PBEsol on HSE06 geometries run on silicon-I, defect pair of a substitutional platinum impurity and a substitutional selenium impurity (Pt_{Si}–Se_{Si}), charge +1, spin 1/2, about C1 symmetry, nucleus: Si with 1 Pt at 2.32 Å and 3 Si at 2.33 to 2.41 Å, 2.32 Å from the atom with the most spin (remark: sensitive to the k-mesh) finished: spin density integrated over the atom's Voronoi cell = 0.050 electrons
DD-PBE0 on HSE06 geometries run on monoclinic hafnium oxide in P2_1/c, #14, defect pair of a carbon-on-oxygen substitution and a lanthanum-on-hafnium substitution (C_{O}–La_{Hf}), charge +2, spin 1/2, on the O site with 3 Hf at a mean 2.08 Å, about C1 symmetry, nucleus: La with 7 O at 2.23 to 2.90 Å, part of the defect, 3.22 Å from the atom with the most spin finished: spin density integrated over the atom's Voronoi cell = 0.012 electrons